[MoO2(C2O4)2]²⁻ dissolved in water (distorted octahedral, singlet, ligand bound by 4 carboxyl O; ligand, in any protonation state: oxalate) was studied in ωB97M-V/SMD//B3LYP-D4 with no outer waters, where its IAO-derived charge on the molybdenum atom equals 1.86 e, its mean intrinsic atomic orbital charge per oxalate ligand equals -1.35 e and its mean q_IAO per oxo ligand equals -0.58 e.